Computed values

AgLa3GeSe7 (space group P63) was studied in r2SCAN+rVV10, where its mean electron mass equals 0.73 m_e. NiSbO2I (space group P21/m) was studied in r2SCAN+U+rVV10, where its mean electron mass equals 8.60 m_e. Within r2SCAN+rVV10, UY2Li2Se6 (space group C2/m) is found to have a mean electron mass of 4.50 m_e. Within r²SCAN, Bi13O20 (space group I23) is found to have a mean electron mass of 6.80 m_e.